1. Ta2RuN3 (space group P-62m), (10-10) surface, 13.3 Å film: hybrid DFT (HSE06) (remark: doubtful: it includes the strain energy of another functional's geometry) surface formation energy 3.28 J/m^2
2. RaHfS₃ (radium hafnium sulfide) (space group Amm2), neutral fluorine interstitial, 30-atom cell: AM05 calculated max. energy gap near E_F 0.767 eV, calculated highest occupied to lowest unoccupied eigenvalue gap 0.000 eV
3. La-Ir-Au-Ga compound LaIrAuGa₂ (space group P4/nmm), (100) facet, 4.3 Å film: DFT (PBEsol) surface formation energy 1.10 J/m^2
4. Hf-Zn-Sn compound Hf₆ZnSn₂ (space group P6̄2m), (101̄0) facet, 6.6 Å film: r2SCAN+SOC near-Fermi-level density of states (DOS, window half-width ≈ 0.2 eV) 1.299 states/eV per atom
5. Sc₃AsTe (space group P2₁/m), (010) facet, 7.9 Å film: DFT-LDA near-Fermi-level density of states (DOS, window half-width ≈ 0.2 eV) 1.044 states/eV per atom
6. Y-Co-Ag compound Y₂CoAg (space group P4/mmm), nickel at the cobalt position, 1 in 8: BEEF-vdW near-Fermi-level density of states (DOS, window half-width ≈ 0.4 eV) 0.755 states/eV per atom, spin polarization ratio near the Fermi energy -2.38 %, total spin moment per cell 3.727 μ_B, largest on-site spin moment 0.918 μ_B
7. Hg₅ZnSeTe₅ (space group P1): hybrid DFT (HSE06) calculated highest occupied to lowest unoccupied eigenvalue gap 0.071 eV
8. Y4AgIn (space group P4/mmm), (110) surface, 5.0 Å film: DFT (r2SCAN) surface formation energy 0.96 J/m^2